Computed values

When rhombohedral CsCuRu2O8 (R-3) is calculated with HSE06, the calculated minimum direct band gap is 0.43 eV. When rhombohedral Gd2CCl (R-3m) is calculated with r²SCAN, the absorption cross section per unit volume of a small sphere in water from 400 to 700 nm is 11 μm²/μm³ and the absorption cross section per unit volume of a small sphere in water from 700 to 1350 nm is 14 μm²/μm³. When monoclinic Pb2Ti4O9F2 (C2/m) is calculated with r²SCAN, the elastic modulus c44 is 80.0 GPa, the elastic modulus c55 is 49.1 GPa, the elastic modulus c66 is 63.3 GPa, the elastic modulus c15 is 19.8 GPa, the elastic modulus c25 is 12.7 GPa and the elastic modulus c35 is 3.8 GPa. We ran r²SCAN on tetragonal Y2TaMnSi2 (P-4m2) and found that its Im ε_inter at ħω = 0.5 eV is 35, its Im ε_inter at ħω = 0.75 eV is 30, its Im ε_inter at ħω = 1 eV is 34, its Im ε_inter at ħω = 1.25 eV is 23, its Im ε_inter at ħω = 1.5 eV is 17 and its Im ε_inter at ħω = 2 eV is 15. When hexagonal HoTc2 (P6_3/mmc) is calculated with r²SCAN, the Ho 5d PDOS at EF (states/eV/Ho atom) is 0.48 and the Tc 4d PDOS at EF (states/eV/Tc atom) is 1.30. When tetragonal La2Sc4Ge3O2 (I4/mmm) is calculated with r²SCAN, the 450 nm reflectance is 39 %, the 550 nm reflectance is 41 %, the 633 nm reflectance is 39 % and the 650 nm reflectance is 39 %. When monoclinic K2WCl6 (potassium hexachlorotungstate(IV)) (C2/m) is calculated with r2SCAN+U+rVV10, the ΘCW is -12 K. In the lab, K2WCl6 (Fm-3m) shows a Curie-Weiss temperature of -180 K. When CaMgGeO4 (Pnma) is calculated with r²SCAN, the absolute value of eQV_zz/h at the magnesium nucleus is 4.62 MHz, the position of the highest-frequency peak in the magnesium NQR spectrum is 1.34 MHz, the EFG Vzz (Ge) is -5.60 ×10²¹ V/m², the asymmetry parameter of the electric field gradient at Ge is 0.53, the absolute value of eQV_zz/h at the germanium nucleus is 26.5 MHz and the position of the highest-frequency peak in the germanium NQR spectrum is 4.32 MHz. We ran r²SCAN on orthorhombic W7Mo5 (Cmmm) and found that its W 5d PDOS per atom integrated over occupied states is 4.9, its mean energy of the filled tungsten 5d states measured from the Fermi level is -3.18 eV, its Mo 4d PDOS per atom integrated over occupied states is 5.2 and its mean energy of the filled molybdenum 4d states measured from the Fermi level is -3.06 eV. When hexagonal IrNb4S8 (P6_3/mmc) is calculated with r²SCAN, the Im ε_inter at ħω = 0.5 eV is 21, the Im ε_inter at ħω = 0.75 eV is 17, the Im ε_inter at ħω = 1 eV is 12, the Im ε_inter at ħω = 1.25 eV is 7.6, the Im ε_inter at ħω = 1.5 eV is 12 and the Im ε_inter at ħω = 2 eV is 8.7. When YAu8 (I4/mmm) is calculated with r²SCAN, the real permittivity ε′ at 633 nm is -14 and the imaginary part of the dielectric constant at a wavelength of 633 nm is 9.5. When orthorhombic ordered Sr0.25Ca0.75 (Imm2) is calculated with r²SCAN, the Sr magnetic moment is -0.04 Bohr magnetons. When tetragonal Ta2Pd9Te (P4/mmm) is calculated with r²SCAN, the Te 5p PDOS per atom integrated over occupied states is 4.2 and the mean energy of the filled tellurium 5p states measured from the Fermi level is -4.26 eV. When monoclinic Ba4Rh3C5 (C2/m) is calculated with r²SCAN, the mean ε2 over 800–2500 nm (interband only, no Drude term) is 13. When monoclinic Ag3NiBr2F6 (C2/m) is calculated with r2SCAN+U, the shortest Ni–F bond length is 1.78 Å, the shortest Ag–F bond length is 2.18 Å and the shortest Ag–Br bond length is 2.56 Å. We ran r2SCAN+rVV10 on Ge2IrTe2Se2 (C2/m) and found that its mean atomic volume is 24.2 Å^3/atom.